Calculated properties

amorphous HfO₂ with 6.7 OH per 100 Å² of surface, reaction O-H* + InMe3 → O-InMe2* + CH4 (InMe3 = trimethylindium) at a full inhibitor layer of aniline (bound by aniline + OH* → C6H6N* + H2O; 4.2 per nm²), less one molecule per cell,, 1.19 nm² cell, gas at 10 Pa
functional: transition-state theory on r2SCAN+rVV10
remark: not checked against measurements; one patch of a glass that a learned potential made; with estimated vibrations
log10 of the net turnover frequency in s⁻¹ at 150 °C, neglecting competing reactions: 2.7
log10 of the net turnover frequency in s⁻¹ at 250 °C, neglecting competing reactions: 1.6
log10 of the net turnover frequency in s⁻¹ at 350 °C, neglecting competing reactions: 0.9

clean TiN(100), reaction Mo(CO)6 → Mo(CO)5* + CO* at a full inhibitor layer of ethanol (bound by EtOH → C2H5O* + ½ H2; 6.7 per nm²), less one molecule per cell,, 1.78 nm² cell
functional: r2SCAN+rVV10
remark: not checked against measurements; a product has no bond to the surface, and might desorb
ΔEr for forming the adsorbed products from the non-interacting reactants: 0.51 eV